Calculated properties

GGA-PBEsol predicts that arsenic on the nitrogen site in Lu2C3N6 [R32, no. 155] (sublattice concentration 1/18) has a substitution energy of 2.7 eV. r²SCAN predicts that MoPd2Au2 [P-3m1] has a length of lattice vector a of 2.805 Å and a lattice parameter c of 11.81 Å. DFT-LDA predicts that a neutral aluminum antisite on the scandium site (site 1 of 4) in Sc5Al3N8 [P4mm, no. 99] (32-atom supercell, elemental reference states) (remark: doubtful: it includes the strain energy of another functional's geometry) has an E_f of 2.3 eV. GGA-PBEsol gives a (101)-oriented surface of PtCu6 [I4/mmm, no. 139] (8.0 Å slab) a work function of 4.7 eV. vdW-DF-cx gives AgP2F12 [P-1, no. 2] an enthalpy of formation of -2.2 eV per atom. DFT-LDA gives a (10-10)-oriented surface of Zr3CuAl3Si2 [P-62m, no. 189] (17.4 Å slab) a DOS near EF (about ±0.2 eV) of 0.523 states/eV per atom. r2SCAN+D3(BJ) gives a neutral vacancy on the tantalum sublattice in Zr5TaC2N4 [P-6m2, no. 187] (48-site supercell) a DOS near EF (about ±0.4 eV) of 0.246 states/eV per atom. GGA-PBEsol predicts that phosphorus on the sulfur site in AgInGeS4 [I-4, no. 82] (sublattice concentration 1/20) has a substitution energy of 1.8 eV. r2SCAN+D3(BJ) gives S substituting for As (site 2 of 2) in Ba2GeAs2 [P21/c] (1 in 16) (remark: doubtful: it includes the strain energy of another functional's geometry) a substitution energy of -0.9 eV. BEEF-vdW gives a neutral vacancy on the nickel sublattice (site 4 of 4) in Fe2Ni9Zn [P4/mmm, no. 123] (48-site supercell) a DOS near EF (about ±0.4 eV) of 0.832 states/eV per atom, a spin polarisation near the Fermi level of -49.52 %, a total magnetization of the cell of 39.89 μB and a largest local magnetic moment (spin contribution) of 2.829 μB. MVS gives a neutral vacancy on the tellurium sublattice in La6IrTe2 [P31m, no. 157] (27-site supercell) a DOS near EF (about ±0.4 eV) of 1.099 states/eV per atom. GGA-PBEsol predicts that a neutral copper antisite on the aluminum site (site 1 of 5) in TiCuAl5 [R3m, no. 160] (28-atom supercell, elemental reference states) has an E_f of 0.0 eV.